Calculated properties

When a nickel-for-aluminum substitution in 2H-aluminum nitride (-2 charge state, S = 1/2, symmetry close to Cs) is calculated with PBEsol on HSE06 geometries, the total net spin on aluminum atoms is 0.00 electrons, the total net spin on nitrogen atoms is 0.12 electrons and the total net spin on nickel atoms is 0.88 electrons.

We ran DD-PBE0 on HSE06 geometries on C on O's site next to Ga on Al's site in alpha-Al2O3 (R-3c) (charge +1, spin 1/2, about C1 symmetry) (remark: this charge is never the stable one) and found that its total net spin on aluminum atoms is 0.07 electrons, its total net spin on carbon atoms is 0.68 electrons, its total net spin on gallium atoms is 0.03 electrons and its total net spin on oxygen atoms is 0.22 electrons.